Simulation summary

TaNbC2 (space group R-3m), (11-20) surface, 9.4 Å film
functional: DFT-PBEsol
density of states within about 0.2 eV of the Fermi level: 0.387 states/eV per atom

NbWS4 (space group P-6m2), neutral vacancy on the S sublattice (VS) (next to 3 W), 24-site supercell
functional: GFN1-xTB (tight binding)
density of states within about 0.4 eV of the Fermi level: 0.522 states/eV per atom

beta-tin Si
functional: GFN1-xTB (tight binding)
density of states within about 0.4 eV of the Fermi level: 0.528 states/eV per atom

ordered Si1.5Ge1.5N4 (space group Pm)
functional: DFT-PBE
lattice constant a: 7.866 Å
lattice constant b: 3.014 Å
lattice constant c: 7.896 Å
β of the conventional cell: 119.7 °